Simulation summary

## N on As's site with added H near the interface of Al2O3 on As-terminated In0.5Ga0.5As(001), 3.8 Å into the In0.5Ga0.5As from interface 1, the upper As-terminated (001) face of In0.5Ga0.5As against Al2O3
HISS results
remark: one site in one model; a metastable level in HSE06; the same calculation in HSE06 missed its lab check
thermodynamic charge-state transition energy (+1/0) from the valence band top of In0.5Ga0.5As: 0.84 eV